{"formula": "4H-SiC", "case": "(Vac_C + Al_Si) complex, 4H polytype, charge -2, spin 1/2, on the hexagonal site of Si and the quasi-cubic site of C, about Cs symmetry, nucleus: C with 4 Si at 1.87 to 1.94 Å, 1.94 Å from the atom with the most spin, mean of 2 alike", "xc": "HSE", "A(¹³C) principal value (smallest in magnitude) [MHz]": 27.9, "middle principal component of the carbon-13 HFC tensor (ordered by magnitude) [MHz]": 28.1, "largest-magnitude principal component of the carbon-13 HFC tensor [MHz]": 50.1, "core contribution to A_iso(¹³C) [MHz]": -7.47}
{"formula": "cubic diamond (C)", "case": "(H_i + Vac_C) complex, charge -1, spin 1, about C3v symmetry, nucleus: C with 4 C at 1.54 to 1.55 Å, 2.44 Å from the atom with the most spin, mean of 6 alike", "xc": "HSE", "A(¹³C) principal value (smallest in magnitude) [MHz]": 12.3, "middle principal component of the carbon-13 HFC tensor (ordered by magnitude) [MHz]": 12.4, "largest-magnitude principal component of the carbon-13 HFC tensor [MHz]": 18.3, "core contribution to A_iso(¹³C) [MHz]": -1.80}